PET-OMAD-S (machine-learned potential) run on YScAs [P4/nmm], (101) surface, 3.6 Å film finished: specific surface energy = 1.16 J m⁻²
HSE06 run on monoclinic AlGa₂B₂P₅(010) surface [Cm], 7.1 Å thick film finished: calculated E_g = 1.62 eV
TM run on CdSnZnO3 [P21/m], (010) surface, 6.6 Å film finished: calculated E_g = 1.03 eV
HSE06 run on NiAs-type AlAs [P63/mmc], Pb substituting for Al, 1 in 18 (remark: doubtful: it includes the strain energy of another functional's geometry) finished: substitution energy = 1.96 eV
r²SCAN+SOC run on tetragonal ScCuGa₂ intermetallic [P4/mmm], substitutional hafnium on the scandium site, substitution level 1/8 finished: DOS near E_F (about ±0.4 eV) = 0.439 states/eV per atom
rVV10 run on TiSnSe4 [P-3m1], Al substituting for Sn, 1 in 6 finished: DOS near E_F (about ±0.4 eV) = 0.447 states/eV per atom
rev-vdW-DF2 run on trigonal SnSi₃C₂Ge₂ [P3m1], neutral silicon monovacancy (site 6 of 6), 48-atom supercell finished: DOS near E_F (about ±0.4 eV) = 0.141 states/eV per atom
LDA (VWN) run on VRh [P4/mmm] finished: DOS near E_F (about ±0.4 eV) = 1.118 states/eV per atom
r²SCAN run on wurtzite ZnTe, substitutional gold on the zinc site, substitution level 1/18 finished: a = 4.313 angstrom, lattice constant c = 7.112 angstrom, average nearest-neighbor distance at the 4-coordinate dopant site = 2.710 angstrom, relative change in volume per atom = 0.172 %
LDA run on orthorhombic Sc₂Pd₂Ge₃ (scandium palladium germanide) [Cmcm] (remark: doubtful: it includes the strain energy of another functional's geometry) finished: ΔH_f = -0.80 eV atom⁻¹
HSE06 run on hexagonal CaP (calcium phosphide) [P6̄2m], substitutional tin on the phosphorus site (site 1 of 2), substitution level 1/18 (remark: doubtful: the run may have ended in a false, metastable or unconverged electronic or spin state) finished: calculated electronic gap between occupied and empty levels = 0.000 eV, M_tot per cell = 0.500 Bohr magnetons, maximum spin magnetic moment on a single atom = 0.080 Bohr magnetons
PET-OMAD-S (machine-learned potential) run on tetragonal Ag₉Al₂Sn intermetallic [P4/mmm], neutral silver monovacancy (site 1 of 4), 24-atom supercell, referenced to the pure elements finished: defect formation enthalpy ΔH_f = 0.60 eV
r²SCAN run on tetragonal Y₂CrAgC (yttrium chromium silver carbide) [P4/mmm], substitutional indium on the silver site, substitution level 1/6 finished: a = 5.028 angstrom, lattice constant c = 3.909 angstrom, average nearest-neighbor distance at the 22-coordinate dopant site = 3.659 angstrom, relative change in volume per atom = 0.739 %
PBEsol run on cubic HgRb₂C₄N₄, substitutional phosphorus on the carbon site, substitution level 1/16 finished: calculated width of the largest electronic gap close to E_F = 2.788 eV, calculated electronic gap between occupied and empty levels = 0.624 eV
r²SCAN run on NiSe [P-3m1], neutral Se vacancy, 36-atom cell finished: DOS near E_F (about ±0.4 eV) = 0.818 states/eV per atom
MS-B86bl run on orthorhombic Y₂SSe₂ [Immm], neutral selenium-on-sulfur antisite defect, 35-atom supercell, referenced to the pure elements (remark: doubtful: it includes the strain energy of another functional's geometry) finished: defect formation enthalpy ΔH_f = 0.33 eV